the gas-phase dissociation Al(CF3)Cl2⁻ → Al(CF3)Cl + Cl⁻ / ωB97M-V//ωB97X-D3(BJ) (remark: not checked against measurements) / dissociation energy (T = 0 K): 2.98 eV
loss of neutral OH from gas-phase Mo(OH)⁺ to give Mo⁺ / ωB97M-V//ωB97X-D3(BJ) (remark: not checked against measurements) / dissociation energy (T = 0 K): 3.14 eV
the gas-phase dissociation HfClBr⁻ → HfCl + Br⁻ / ωB97M-V//ωB97X-D3(BJ) (remark: not checked against measurements) / dissociation energy (T = 0 K): 2.56 eV
the gas-phase dissociation i-C3F7I⁻ → CF3CICF3⁻ + F, parent molecule: heptafluoro-2-iodopropane / ωB97M-V//ωB97X-D3(BJ) (remark: not checked against measurements) / dissociation energy (T = 0 K): 3.36 eV
gas-phase dissociation GaMe2(dmp)⁺ → GaMe2⁺ + dmp, dmp: 3-dimethylaminopropyl / ωB97M-V//ωB97X-D3(BJ) (remark: not checked against measurements) / dissociation energy (T = 0 K): 2.40 eV
dissociation of GeF(NH₂)₂⁺ into GeF(NH₂)⁺ and NH₂ in the gas phase / ωB97M-V//ωB97X-D3(BJ) (remark: not checked against measurements) / dissociation energy (T = 0 K): 3.84 eV
gas-phase dissociation SiMe2(SiMe3)⁺ → SiMe(SiMe3) + CH3⁺ / ωB97M-V//ωB97X-D3(BJ) (remark: not checked against measurements) / dissociation energy (T = 0 K): 6.64 eV
the gas-phase dissociation dmamp⁺ (rearranged) → (CH3)2NCH2C(O)CH3 + CH3⁺, parent molecule: 1-dimethylamino-2-methyl-2-propoxyl radical / ωB97M-V//ωB97X-D3(BJ) (remark: not checked against measurements) / dissociation energy (T = 0 K): 5.27 eV
the gas-phase dissociation CFBr3⁺ (rearranged) → CBr3 + F⁺ / ωB97M-V//ωB97X-D3(BJ) (remark: not checked against measurements) / dissociation energy (T = 0 K): 11.62 eV
gas-phase dissociation SeCl(NHMe)⁻ (in loosely held pieces) → SeCl + NHMe⁻ / ωB97M-V//ωB97X-D3(BJ) (remark: not checked against measurements) / dissociation energy (T = 0 K): 3.91 eV
the gas-phase dissociation SiF3⁺ → SiF2 + F⁺ / ωB97M-V//ωB97X-D3(BJ) (remark: not checked against measurements) / dissociation energy (T = 0 K): 12.70 eV
RhI⁻ → I⁻ + Rh (gas phase) / ωB97M-V//ωB97X-D3(BJ) (remark: not checked against measurements; a ground state's spin is unsure; an atom's spin-orbit lowering may be too small) / dissociation energy (T = 0 K): 1.48 eV